{"compound": "nitrogen-on-oxygen substitutional defect in InGaZnO₄ (amorphous, low density, 4.75 g/cm³)", "system": "where the host O had one 1.84 Å bond to Ga and two bonds to In of 2.04 and 2.11 Å", "method": "HSE06 (relaxed in HSE06)", "remark": "a learned potential made the glass; not checked against measurements, and a related check on crystals missed; the RPA puts such levels lower in energy; one site in one model", "transition level below conduction band (+1/-1) [eV]": 0.61}
{"compound": "O on N's site beside O on N's site in free-standing monolayer h-BN", "method": "HSE06 hybrid DFT", "remark": "the conduction band edge is a weakly bound state; a charge is only barely stable; such values missed their lab check", "transition level below conduction band (0/-1) [eV]": 0.14}
{"compound": "F on O's site in amorphous Ga-Zn oxide (Ga:Zn = 5:1)", "system": "mean over sites", "method": "HISS", "remark": "a learned potential made the glass; not checked against measurements", "transition level below conduction band (+1/-1) [eV]": 0.26}
{"compound": "F on O's site in amorphous In-Ga-Zn oxide (In:Ga:Zn = 2:1:2)", "system": "mean over sites", "method": "HISS", "remark": "a learned potential made the glass; not checked against measurements; some sites trap no further electrons; some of its traps are shallow in r2SCAN, and may ionise in a larger cell", "transition level below conduction band (+1/-1) [eV]": -0.74}